Simulation summary

Calculations on the reaction Si-N + H2S → Si-SH + H-N of one molecule with one Si-N bond in hydrogenated amorphous SiCN with 39 atomic percent hydrogen (simulated as Si36N22C28H54) (attack on one representative Si center with 1 H, 1 N and 2 C neighbors, breaking its 1.81 Å bond to the N that bridges 3 Si at 109° and 123° to that bond) with r²SCAN+rVV10 (remark: this method missed its lab check on reaction energies; the glass is a bond-switching model; includes a lasting rearrangement of the glass) yield a free energy of reaction (each gas at 1 bar, 25 °C) of 0.88 eV, a free energy of reaction (each gas at 1 bar, 400 °C) of 1.51 eV and a free energy of reaction (each gas at 1 bar, 900 °C) of 2.31 eV.